Computed values

At the transition-state theory on r2SCAN+rVV10 level, one Xe atom in Si₄O₅N₂ in non-crystalline form (bottleneck of one simulation cell, ring of 6 Si + 3 N + 3 O, centred 1.94 Å from the closest atom of the pristine glass, closest contact Xe···Si 2.79 Å) (remark: not checked against measurements; a learned potential made the glass; uncertain by an order of magnitude or more; a real film may be far more permeable) shows a log_10 of the 25 °C dilute-gas permeability through that cell, expressed in mol s⁻¹ m⁻¹ Pa⁻¹ of -82.9, a log_10 of the 200 °C dilute-gas permeability through that cell, expressed in mol s⁻¹ m⁻¹ Pa⁻¹ of -57.6, a log_10 of the 400 °C dilute-gas permeability through that cell, expressed in mol s⁻¹ m⁻¹ Pa⁻¹ of -44.8 and a log_10 of the 900 °C dilute-gas permeability through that cell, expressed in mol s⁻¹ m⁻¹ Pa⁻¹ of -31.8.
At the transition-state theory on rev-vdW-DF2 on r2SCAN+rVV10 geometries level, one NH3 molecule in reduced-density amorphous SiO₂ (remark: not checked against measurements; the glass is a bond-switching model; may hold only below about 10^2 Pa; uncertain by an order of magnitude or more; a real film may be far more permeable; in some cells the top is approximate, as no saddle converged, or what the saddle joins is unconfirmed, or a lower path may be missing, or one of the path's saddles is unconfirmed, so the barrier may be too low) shows a common logarithm of the infinite-dilution permeability in mol m⁻¹ s⁻¹ Pa⁻¹ at T = 25 °C (median of 5 supercells) of -14.4.
At the transition-state theory on r2SCAN+rVV10 level, one HF molecule in Si₂₈B₆P₄O₇₅ model of BPSG with three B and two P for every 14 Si (bottleneck in one cell, ring of 9 Si + 2 B + 2 P + 13 O, center 2.33 Å from the closest atom of the pristine glass, closest contact d(H–O) = 1.65 Å) (remark: not checked against measurements; the glass is a bond-switching model; for the intact gas, which may also react with the glass; uncertain by an order of magnitude or more; a real film may be far more permeable) shows a log_10 of the 200 °C dilute-gas permeability through that cell, expressed in mol s⁻¹ m⁻¹ Pa⁻¹ of -13.2, a log_10 of the 400 °C dilute-gas permeability through that cell, expressed in mol s⁻¹ m⁻¹ Pa⁻¹ of -13.7 and a log_10 of the 900 °C dilute-gas permeability through that cell, expressed in mol s⁻¹ m⁻¹ Pa⁻¹ of -14.0.
At the transition-state theory on r2SCAN+rVV10 level, one Kr atom in HfSiO₄ in non-crystalline form (remark: not checked against measurements; a learned potential made the glass; uncertain by an order of magnitude or more; a real film may be far more permeable; in some cells the top is approximate, as no saddle converged) shows a common logarithm of the infinite-dilution permeability in mol m⁻¹ s⁻¹ Pa⁻¹ at T = 25 °C (median of 5 supercells) of -59.6, a common logarithm of the infinite-dilution permeability in mol m⁻¹ s⁻¹ Pa⁻¹ at T = 200 °C (median of 5 supercells) of -42.9, a common logarithm of the infinite-dilution permeability in mol m⁻¹ s⁻¹ Pa⁻¹ at T = 400 °C (median of 5 supercells) of -34.4 and a common logarithm of the infinite-dilution permeability in mol m⁻¹ s⁻¹ Pa⁻¹ at T = 900 °C (median of 5 supercells) of -25.8.
At the transition-state theory on rev-vdW-DF2 on r2SCAN+rVV10 geometries level, one He atom in Si₂N₂O in non-crystalline form (remark: not checked against measurements; a learned potential made the glass; uncertain by an order of magnitude or more; a real film may be far more permeable) shows a common logarithm of the infinite-dilution permeability in mol m⁻¹ s⁻¹ Pa⁻¹ at T = 25 °C (median of 5 supercells) of -30.6, a common logarithm of the infinite-dilution permeability in mol m⁻¹ s⁻¹ Pa⁻¹ at T = 200 °C (median of 5 supercells) of -24.2, a common logarithm of the infinite-dilution permeability in mol m⁻¹ s⁻¹ Pa⁻¹ at T = 400 °C (median of 5 supercells) of -20.9 and a common logarithm of the infinite-dilution permeability in mol m⁻¹ s⁻¹ Pa⁻¹ at T = 900 °C (median of 5 supercells) of -17.6.
According to transition-state theory on r2SCAN+rVV10, one N2 molecule in hydrogenated amorphous silicon carbonitride (SiCN:H) with 21% H (modelled as Si46N32C26H28) (remark: not checked against measurements; the glass is a bond-switching model; for the intact gas, which may also react with the glass; may be too low, as a cell with no path isn't counted; uncertain by an order of magnitude or more; a real film may be far more permeable; in some cells the gas only turns or shifts at the saddle, or the gas is partly an ion, which semilocal DFT favours, or the top is approximate, as no saddle converged) has a common logarithm of the infinite-dilution permeability in mol m⁻¹ s⁻¹ Pa⁻¹ at T = 25 °C (median of 4 supercells) of -50.5, a common logarithm of the infinite-dilution permeability in mol m⁻¹ s⁻¹ Pa⁻¹ at T = 200 °C (median of 4 supercells) of -37.6 and a common logarithm of the infinite-dilution permeability in mol m⁻¹ s⁻¹ Pa⁻¹ at T = 400 °C (median of 4 supercells) of -30.9.
According to transition-state theory on r2SCAN+rVV10, one H2 molecule in hydrogenated amorphous silicon (a-Si:H) containing 10% hydrogen (H₁₂Si₁₀₈ supercell) (remark: not checked against measurements; a learned potential made the glass; for the intact gas, which may also react with the glass; uncertain by an order of magnitude or more; a real film may be far more permeable; in some cells the gas only turns or shifts at the saddle, or the barrier is only a lower bound for its path) has a common logarithm of the infinite-dilution permeability in mol m⁻¹ s⁻¹ Pa⁻¹ at T = 25 °C (median of 5 supercells) of -37.6, a common logarithm of the infinite-dilution permeability in mol m⁻¹ s⁻¹ Pa⁻¹ at T = 200 °C (median of 5 supercells) of -28.4 and a common logarithm of the infinite-dilution permeability in mol m⁻¹ s⁻¹ Pa⁻¹ at T = 400 °C (median of 5 supercells) of -23.7.
At the transition-state theory on r2SCAN+rVV10 level, one Kr atom in fluorinated silica glass (SiOF) at 7 at.% F (simulated as Si₃₆F₈O₆₈) (bottleneck geometry for a single cell: centre to nearest atom of the empty glass 2.11 Å, ring composition 11 Si and 11 O, shortest guest–glass separation Kr···O 2.88 Å) (remark: not checked against measurements; the glass is a bond-switching model; uncertain by an order of magnitude or more; a real film may be far more permeable) shows a log_10 of the 200 °C dilute-gas permeability through that cell, expressed in mol s⁻¹ m⁻¹ Pa⁻¹ of -24.2, a log_10 of the 400 °C dilute-gas permeability through that cell, expressed in mol s⁻¹ m⁻¹ Pa⁻¹ of -21.2 and a log_10 of the 900 °C dilute-gas permeability through that cell, expressed in mol s⁻¹ m⁻¹ Pa⁻¹ of -18.2.
At the transition-state theory on r2SCAN+rVV10 level, one Ne atom in Al₂O₃ in non-crystalline form (bottleneck geometry for a single cell: centre to nearest atom of the empty glass 1.62 Å, ring composition 4 Al and 4 O, shortest guest–glass separation Ne···O 2.19 Å) (remark: not checked against measurements; a learned potential made the glass; bonds of the glass change; uncertain by an order of magnitude or more; a real film may be far more permeable) shows a log_10 of the 25 °C dilute-gas permeability through that cell, expressed in mol s⁻¹ m⁻¹ Pa⁻¹ of -62.2, a log_10 of the 200 °C dilute-gas permeability through that cell, expressed in mol s⁻¹ m⁻¹ Pa⁻¹ of -44.4 and a log_10 of the 400 °C dilute-gas permeability through that cell, expressed in mol s⁻¹ m⁻¹ Pa⁻¹ of -35.3.
At the transition-state theory on r2SCAN+rVV10 level, one Ar atom in ZrO₂ in non-crystalline form (bottleneck of one cell, d(center–nearest atom) = 2.23 Å in the unperturbed host, guest–host d_min = 2.59 Å for Ar···O) (remark: not checked against measurements; a learned potential made the glass; bonds of the glass change; what the saddle joins is unconfirmed; the barrier is only a lower bound for its path; uncertain by an order of magnitude or more; a real film may be far more permeable) shows a log_10 of the 25 °C dilute-gas permeability through that cell, expressed in mol s⁻¹ m⁻¹ Pa⁻¹ of -101.9, a log_10 of the 200 °C dilute-gas permeability through that cell, expressed in mol s⁻¹ m⁻¹ Pa⁻¹ of -69.4 and a log_10 of the 400 °C dilute-gas permeability through that cell, expressed in mol s⁻¹ m⁻¹ Pa⁻¹ of -52.9.
At the transition-state theory on r2SCAN+rVV10 level, one Xe atom in amorphous sp²-bonded BN (remark: not checked against measurements; the glass is a bond-switching model; uncertain by an order of magnitude or more; a real film may be far more permeable) shows a common logarithm of the infinite-dilution permeability in mol m⁻¹ s⁻¹ Pa⁻¹ at T = 25 °C (median of 5 supercells) of -95.5, a common logarithm of the infinite-dilution permeability in mol m⁻¹ s⁻¹ Pa⁻¹ at T = 200 °C (median of 5 supercells) of -65.5 and a common logarithm of the infinite-dilution permeability in mol m⁻¹ s⁻¹ Pa⁻¹ at T = 400 °C (median of 5 supercells) of -50.3.
At the transition-state theory on PBE0-D3(BJ) on r2SCAN+rVV10 geometries level, one CO molecule in porous methylated silica glass (SiCOH) containing two CH3 groups per three Si (modeled by Si₂₇C₁₈O₄₅H₅₄) (remark: not checked against measurements; the glass is a bond-switching model; uncertain by an order of magnitude or more; a real film may be far more permeable; in some cells what the saddle joins is unconfirmed, or a lower path may be missing, or the top is approximate, as no saddle converged, or the gas only turns or shifts at the saddle) shows a common logarithm of the infinite-dilution permeability in mol m⁻¹ s⁻¹ Pa⁻¹ at T = 25 °C (median of 5 supercells) of -11.3, a common logarithm of the infinite-dilution permeability in mol m⁻¹ s⁻¹ Pa⁻¹ at T = 200 °C (median of 5 supercells) of -11.8 and a common logarithm of the infinite-dilution permeability in mol m⁻¹ s⁻¹ Pa⁻¹ at T = 400 °C (median of 5 supercells) of -12.0.